| formula | space group | system | theory | remark | log₁₀ solubility of I (I/host atomic ratio) at 100 °C | log₁₀ solubility of I (I/host atomic ratio) at 400 °C | log₁₀ solubility of I (I/host atomic ratio) at 800 °C |
|---|---|---|---|---|---|---|---|
| Ir | Fm-3m | I trapped at a vacancy, vacancies in equilibrium, under 1 bar of I2, if no compound forms | RPBE on rescaled r²SCAN geometries | not checked against measurements | -68.5 | -39.9 | -26.6 |
| cubic Rh (rhodium) | Fm-3m, cubic | one iodine atom captured by a single vacancy, exposed to I2 gas at 1 bar, equilibrium vacancy population, compound formation suppressed | r²SCAN | not checked against measurements | -38.0 | -23.1 | -16.1 |
| cubic Cu (copper) | Fm-3m, cubic | I interstitial defect, kick-out configuration with I on the Cu site, in equilibrium with 1 bar HI and 1 bar H2, provided no compound precipitates | r²SCAN | not checked against measurements; the small cell strains the interstitial, raising its energy | -90.5 | -51.9 | -33.9 |
| cubic W (tungsten) | Im-3m, cubic | I interstitial defect, at 1 bar I2, assuming no compound formation | r²SCAN+rVV10 on rescaled r²SCAN geometries | not checked against measurements; the small cell strains the interstitial, raising its energy | -203.0 | -114.5 | -73.4 |